Calculated properties

Crystal	Space group	System	Method	Remark	Result
Te3Se	C2	-	a photodiode's simulation (drift-diffusion, with HSE06's gap and carriers and r2SCAN+rVV10's spectrum)	-	bandwidth (BW) as a photodiode 59.99 GHz; product of 3 dB bandwidth and QE 59.98 GHz; saturation current density J_sat 18785.2 A/cm²; QE (λ = 940 nm) 100 %
CsZnInAs2	I-4m2	-	a photodiode's simulation (drift-diffusion, with HSE06's gap and carriers and r2SCAN's spectrum)	-	bandwidth (BW) as a photodiode 2.03 GHz; product of 3 dB bandwidth and QE 0.74 GHz; saturation current density J_sat 630.3 A/cm²; QE (λ = 850 nm) 37 %
MoO3	P21	wavelength: 355, thickness: 2000, diameter: 50, bias: 3, gap: HSE06, bands: semilocal	a photodiode's simulation (drift-diffusion, with HSE06's gap and AMSET on r2SCAN's bands)	-	bandwidth (BW) as a photodiode 1.83 GHz; QE (λ = 355 nm) 100 %; product of 3 dB bandwidth and QE 1.82 GHz; saturation current density J_sat 1316.0 A/cm²
BaMg2Bi2	P-3m1	wavelength: 980, thickness: 1000, diameter: 20, bias: 1, gap: HSE06, bands: hse06	a photodiode's simulation (drift-diffusion, with HSE06's gap and carriers and r2SCAN's spectrum)	-	bandwidth (BW) as a photodiode 24.75 GHz; QE (λ = 980 nm) 98 %; product of 3 dB bandwidth and QE 24.15 GHz; saturation current density J_sat 1897.9 A/cm²
LiAgCl2	R-3m	wavelength: 193, thickness: 2000, diameter: 80, bias: 5, gap: HSE06, bands: semilocal	a photodiode's simulation (drift-diffusion, with HSE06's gap and AMSET on r2SCAN's bands)	-	bandwidth (BW) as a photodiode 2.02 GHz; QE (λ = 193 nm) 100 %; product of 3 dB bandwidth and QE 2.02 GHz; saturation current density J_sat 182.2 A/cm²
ZnBeO2	P41212	wavelength: 193, thickness: 1200, diameter: 40, bias: 3, gap: HSE06, bands: semilocal, electron mobility: 186	a photodiode's simulation (drift-diffusion from r2SCAN and HSE06, with an input set by hand)	with an input set by hand	bandwidth (BW) as a photodiode 20.42 GHz; QE (λ = 193 nm) 100 %; product of 3 dB bandwidth and QE 20.42 GHz; saturation current density J_sat 2083.1 A/cm²
HgGeSe3	C2221	wavelength: 470, thickness: 500, diameter: 20, bias: 1.2, gap: HSE06, bands: semilocal	a photodiode's simulation (drift-diffusion, with HSE06's gap and AMSET on r2SCAN's bands)	-	bandwidth (BW) as a photodiode 25.46 GHz; QE (λ = 470 nm) 100 %; product of 3 dB bandwidth and QE 25.46 GHz; saturation current density J_sat 4615.3 A/cm²
Te4Se	P3121	wavelength: 940, thickness: 600, diameter: 5, bias: 1.2, gap: HSE06, bands: hse06	a photodiode's simulation (drift-diffusion, with HSE06's gap and carriers and r2SCAN+rVV10's spectrum)	-	bandwidth (BW) as a photodiode 59.72 GHz; QE (λ = 940 nm) 100 %; product of 3 dB bandwidth and QE 59.72 GHz; saturation current density J_sat 18254.2 A/cm²
Mg3TeSe2	P63/mmc	wavelength: 355, thickness: 2000, diameter: 80, bias: 5, gap: HSE06, bands: semilocal	a photodiode's simulation (drift-diffusion, with HSE06's gap and AMSET on r2SCAN's bands)	-	bandwidth (BW) as a photodiode 2.69 GHz; QE (λ = 355 nm) 100 %; product of 3 dB bandwidth and QE 2.69 GHz; saturation current density J_sat 250.1 A/cm²
BaCd4Se2S3	P-4m2	wavelength: 355, thickness: 2000, diameter: 80, bias: 5, gap: HSE06, bands: semilocal	a photodiode's simulation (drift-diffusion, with HSE06's gap and AMSET on r2SCAN's bands)	-	bandwidth (BW) as a photodiode 5.80 GHz; QE (λ = 355 nm) 100 %; product of 3 dB bandwidth and QE 5.80 GHz; saturation current density J_sat 413.9 A/cm²
RhIrSe3	R-3	wavelength: 850, thickness: 800, diameter: 10, bias: 2.8, gap: HSE06, bands: hse06	a photodiode's simulation (drift-diffusion, with HSE06's gap and carriers and r2SCAN+rVV10's spectrum)	-	bandwidth (BW) as a photodiode 46.24 GHz; QE (λ = 850 nm) 100 %; product of 3 dB bandwidth and QE 46.24 GHz; saturation current density J_sat 15809.8 A/cm²
CuBe2InSe4	I-42m	wavelength: 429, thickness: 400, diameter: 20, bias: 0.8, gap: HSE06, bands: semilocal	a photodiode's simulation (drift-diffusion, with HSE06's gap and AMSET on r2SCAN's bands)	-	bandwidth (BW) as a photodiode 36.09 GHz; QE (λ = 429 nm) 95 %; product of 3 dB bandwidth and QE 34.37 GHz; saturation current density J_sat 8226.9 A/cm²
SnO	P212121	wavelength: 580, thickness: 500, diameter: 5, bias: 0, gap: HSE06, bands: semilocal	a photodiode's simulation (drift-diffusion, with HSE06's gap and AMSET on r2SCAN's bands)	-	bandwidth (BW) as a photodiode 22.63 GHz; QE (λ = 580 nm) 99 %; product of 3 dB bandwidth and QE 22.44 GHz; saturation current density J_sat 2382.4 A/cm²
Bi12SnO20	I23	wavelength: 248, thickness: 2000, diameter: 50, bias: 3, gap: HSE06, bands: semilocal, shift: 1.48	a photodiode's simulation (drift-diffusion from r2SCAN and HSE06, with an input set by hand)	with an input set by hand	bandwidth (BW) as a photodiode 1.19 GHz; QE (λ = 248 nm) 90 %; product of 3 dB bandwidth and QE 1.06 GHz; saturation current density J_sat 692.7 A/cm²
MgGe4S2	R-3m	wavelength: 850, thickness: 1500, diameter: 30, bias: 3, gap: HSE06, bands: hse06	a photodiode's simulation (drift-diffusion, with HSE06's gap and carriers and r2SCAN's spectrum)	-	bandwidth (BW) as a photodiode 30.89 GHz; QE (λ = 850 nm) 94 %; product of 3 dB bandwidth and QE 29.18 GHz; saturation current density J_sat 3650.8 A/cm²
Ge31Si	I-43m	wavelength: 940, thickness: 600, diameter: 5, bias: 1.2, gap: HSE06, bands: hse06	a photodiode's simulation (drift-diffusion, with HSE06's gap and carriers and r2SCAN's spectrum)	-	bandwidth (BW) as a photodiode 154.94 GHz; QE (λ = 940 nm) 78 %; product of 3 dB bandwidth and QE 120.98 GHz; saturation current density J_sat 69779.5 A/cm²
CrVO4-type indium phosphate	Cmcm	wavelength: 193, thickness: 2000, diameter: 80, bias: 5, gap: HSE06, bands: semilocal	a photodiode's simulation (drift-diffusion, with HSE06's gap and AMSET on r2SCAN's bands)	-	bandwidth (BW) as a photodiode 3.72 GHz; QE (λ = 193 nm) 100 %; product of 3 dB bandwidth and QE 3.71 GHz; saturation current density J_sat 381.9 A/cm²
MgGa2Te2Se2	C2	wavelength: 430, thickness: 400, diameter: 20, bias: 0.8, gap: HSE06, bands: semilocal	a photodiode's simulation (drift-diffusion, with HSE06's gap and AMSET on r2SCAN's bands)	-	bandwidth (BW) as a photodiode 36.11 GHz; QE (λ = 430 nm) 100 %; product of 3 dB bandwidth and QE 35.99 GHz; saturation current density J_sat 6130.4 A/cm²
CoAuO2	R-3m	wavelength: 530, thickness: 600, diameter: 10, bias: 0.5, gap: HSE06, bands: semilocal	a photodiode's simulation (drift-diffusion, with HSE06's gap and AMSET on r2SCAN+U's bands)	-	bandwidth (BW) as a photodiode 35.02 GHz; QE (λ = 530 nm) 100 %; product of 3 dB bandwidth and QE 35.02 GHz; saturation current density J_sat 3257.3 A/cm²
K3Na3Sc2In4O12	P-3m1	-	a photodiode's simulation (drift-diffusion, with HSE06's gap and AMSET on r2SCAN's bands)	-	bandwidth (BW) as a photodiode 5.66 GHz; product of 3 dB bandwidth and QE 5.66 GHz; saturation current density J_sat 440.8 A/cm²; QE (λ = 248 nm) 100 %
CaMgAl4C4	P2/m	wavelength: 405, thickness: 400, diameter: 20, bias: 0.8, gap: HSE06, bands: semilocal, shift: -0.2	a photodiode's simulation (drift-diffusion from r2SCAN and HSE06, with an input set by hand)	with an input set by hand	bandwidth (BW) as a photodiode 18.18 GHz; QE (λ = 405 nm) 58 %; product of 3 dB bandwidth and QE 10.46 GHz; saturation current density J_sat 6529.6 A/cm²
Tl4Ge8S3	R-3m	wavelength: 850, thickness: 1500, diameter: 20, bias: 2, gap: HSE06, bands: hse06	a photodiode's simulation (drift-diffusion, with HSE06's gap and carriers and r2SCAN+rVV10's spectrum)	-	bandwidth (BW) as a photodiode 13.97 GHz; QE (λ = 850 nm) 100 %; product of 3 dB bandwidth and QE 13.93 GHz; saturation current density J_sat 1351.2 A/cm²
Mg5ZnSn6Sb12	I-4	-	a photodiode's simulation (drift-diffusion, with HSE06's gap and carriers and r2SCAN's spectrum)	-	bandwidth (BW) as a photodiode 21.13 GHz; product of 3 dB bandwidth and QE 21.13 GHz; saturation current density J_sat 974.4 A/cm²; QE (λ = 850 nm) 100 %
CuBS2	Pna21	wavelength: 355, thickness: 2000, diameter: 80, bias: 5, gap: HSE06, bands: semilocal	a photodiode's simulation (drift-diffusion, with HSE06's gap and AMSET on r2SCAN's bands)	for evenly absorbed light, since the calculation absorbs none	bandwidth (BW) as a photodiode 9.16 GHz; saturation current density J_sat 1020.0 A/cm²
K2Sn2O3	Pmmn	-	a photodiode's simulation (drift-diffusion, with HSE06's gap and AMSET on r2SCAN's bands)	-	bandwidth (BW) as a photodiode 25.32 GHz; product of 3 dB bandwidth and QE 23.80 GHz; saturation current density J_sat 4127.9 A/cm²; QE (λ = 580 nm) 94 %
HfTe2O8	P21	wavelength: 266, thickness: 1200, diameter: 40, bias: 3, gap: HSE06, bands: semilocal	a photodiode's simulation (drift-diffusion, with HSE06's gap and AMSET on r2SCAN's bands)	-	bandwidth (BW) as a photodiode 7.82 GHz; QE (λ = 266 nm) 100 %; product of 3 dB bandwidth and QE 7.82 GHz; saturation current density J_sat 987.7 A/cm²
Zn2GeSiAs4	I-4	wavelength: 630, thickness: 500, diameter: 5, bias: 0, gap: HSE06, bands: semilocal	a photodiode's simulation (drift-diffusion, with HSE06's gap and AMSET on r2SCAN's bands)	-	bandwidth (BW) as a photodiode 83.92 GHz; QE (λ = 630 nm) 83 %; product of 3 dB bandwidth and QE 69.84 GHz; saturation current density J_sat 20911.5 A/cm²
MgZn4S5	I-4	wavelength: 248, thickness: 2000, diameter: 50, bias: 3, gap: HSE06, bands: semilocal	a photodiode's simulation (drift-diffusion, with HSE06's gap and AMSET on r2SCAN's bands)	-	bandwidth (BW) as a photodiode 11.33 GHz; QE (λ = 248 nm) 100 %; product of 3 dB bandwidth and QE 11.33 GHz; saturation current density J_sat 552.3 A/cm²
RaCeN2	Cm	wavelength: 850, thickness: 1500, diameter: 20, bias: 2, gap: HSE06, bands: hse06	a photodiode's simulation (drift-diffusion, with HSE06's gap and carriers and r2SCAN's spectrum)	-	bandwidth (BW) as a photodiode 2.80 GHz; QE (λ = 850 nm) 93 %; product of 3 dB bandwidth and QE 2.60 GHz; saturation current density J_sat 3433.8 A/cm²
Ca2LaGa3O8	Pmc21	wavelength: 193, thickness: 2000, diameter: 80, bias: 5, gap: HSE06, bands: semilocal	a photodiode's simulation (drift-diffusion, with HSE06's gap and AMSET on r2SCAN's bands)	-	bandwidth (BW) as a photodiode 4.66 GHz; QE (λ = 193 nm) 100 %; product of 3 dB bandwidth and QE 4.66 GHz; saturation current density J_sat 631.9 A/cm²
Ba3Zr2O7	I4/mmm	wavelength: 193, thickness: 2000, diameter: 80, bias: 5, gap: HSE06, bands: semilocal	a photodiode's simulation (drift-diffusion, with HSE06's gap and AMSET on r2SCAN's bands)	-	bandwidth (BW) as a photodiode 2.69 GHz; QE (λ = 193 nm) 100 %; product of 3 dB bandwidth and QE 2.69 GHz; saturation current density J_sat 774.6 A/cm²
Al4As2S3	Pca21	wavelength: 266, thickness: 1200, diameter: 40, bias: 3, gap: HSE06, bands: semilocal	a photodiode's simulation (drift-diffusion, with HSE06's gap and AMSET on r2SCAN's bands)	-	bandwidth (BW) as a photodiode 11.68 GHz; QE (λ = 266 nm) 100 %; product of 3 dB bandwidth and QE 11.68 GHz; saturation current density J_sat 891.8 A/cm²